Task: estimate the PBEsol result for Cr3Au in Pm-3n.
Answer: density of states within about 0.4 eV of the Fermi level 1.176 states/eV per atom

Task: estimate the HSE06 result for beta-SiC.
Answer: lattice constant a 4.349 Å, density 3.238 g/cm³, mean distance to the nearest neighbour 1.883 Å and mean distance from Si to its 4 nearest neighbours 1.883 Å
As measured, it has a = 4.358 Å (β) and a density of 3.16 g/cm³ (β).

Q: What does LDA give for ordered Sr2Ag2As0.5P0.5Bi in P3m1, trigonal (1/1 superlattice) (remark: doubtful: it includes the strain energy of another functional's geometry)?
A: The formation energy is -0.68 eV per atom.

Q: What does PET-MAD-S 1.6 (machine-learned potential) give for AgCu2I2Br2 in Cmm2, orthorhombic (1/1 superlattice)?
A: The shear modulus (Hill average) is 6.26 GPa, the Young's modulus (Hill average) is 17.06 GPa, the highest zone-centre vibration of the computed cell is 175.3 cm⁻¹, the Poisson's ratio (Hill average) is 0.362, the longitudinal speed of sound in a polycrystal is 2.363 km/s and the transverse speed of sound in a polycrystal is 1.099 km/s.

Task: estimate the rev-vdW-DF2 result for a sheet of In2O (two layers, turned 180°, In over In).
Answer: work function 4.30 eV

Task: estimate the r2SCAN result for ordered SrPt2Sn0.5Ge0.5Si in P-4m2, tetragonal (1/1 superlattice) (remark: doubtful: the cells may differ in a second way, such as a distortion that only some of them made, so their differences needn't come from the stated change).
Answer: density of states within about 0.4 eV of the Fermi level 0.426 states/eV per atom

Q: What does r2SCAN+rVV10 give for ordered Ba0.5Sr0.5ZnSi in P4mm, tetragonal?
A: The density of states within about 0.4 eV of the Fermi level is 0.148 states/eV per atom.

Task: estimate the r2SCAN+rVV10 result for MnPtSe4 in C2/m, monoclinic.
Answer: mean distance from Se to its 3 nearest neighbours 2.510 Å